Compound, Symmetry, Theory, Remark, Result
Fm-3m NbN(100) on C2/m As2Te3(001), -, r²SCAN+rVV10, this method failed a lab check: work of separation, work of interfacial separation 1.27 J/m²
Sc6Sn2O, P-3m1, r2SCAN, the magnetic order is undecided, magnetic moment 0.54 Bohr magnetons per atom
cubic NaCl(100) deposited on half-Heusler ThNiSn(110), -, r²SCAN+rVV10 with HSE06 band edges, -, band offset VBM(NaCl) − VBM(ThNiSn) -4.59 eV; band offset CBM(NaCl) − CBM(ThNiSn) 1.86 eV
SnS₂/WTeSe bilayer, -, r²SCAN+rVV10 with HSE06 band edges, this method failed a lab check: barrier for holes, band offset VBM(WTeSe) − VBM(SnS₂) 1.95 eV
Fm-3m Au(110) on F-43m LiZnN(110), -, r²SCAN+rVV10, this method failed a lab check: work of separation, work of interfacial separation 1.65 J/m²
rhombohedral Bi₄Se₃(0001)/rhombohedral Ga₂O₃(0001) stack, -, r²SCAN+rVV10 with HSE06 band edges, this method failed a lab check: a barrier's change between two metals on one substrate, Schottky barrier height for electrons 1.72 eV; Schottky barrier height for holes 2.92 eV
3C-Ag(111) on trigonal SrMg₂Bi₂(0001), -, r²SCAN+rVV10, this method failed a lab check: work of separation, work of interfacial separation 1.21 J/m²
face-centered cubic Pt(111)/rhombohedral CaCO₃(101̄4) stack, -, r²SCAN+rVV10 with HSE06 band edges, this method failed a lab check: a barrier's change between two metals on one substrate, Schottky barrier height for electrons 3.92 eV; Schottky barrier height for holes 3.21 eV
orthorhombic ScGe(010)/orthorhombic GdScO₃(001) stack, -, r²SCAN+rVV10 with HSE06 band edges, this method failed a lab check: a barrier's change between two metals on one substrate; 4f levels left out, Schottky barrier height for electrons 2.61 eV; Schottky barrier height for holes 3.67 eV
orthorhombic Ca₂Si(100) deposited on zircon-type HfSiO₄(110), -, r²SCAN+rVV10 with HSE06 band edges, -, band offset VBM(Ca₂Si) − VBM(HfSiO₄) 5.90 eV; band offset CBM(Ca₂Si) − CBM(HfSiO₄) -0.715 eV
hexagonal AlB₂(0001) on pyrochlore-type La₂Zr₂O₇(110), -, r²SCAN+rVV10, this method failed a lab check: work of separation, work of interfacial separation 0.993 J/m²
Pbcn AlTaO4(010) on P3221 SiO2(01-11), -, r²SCAN+rVV10, -, minimum distance across the interface d_min 1.67 Å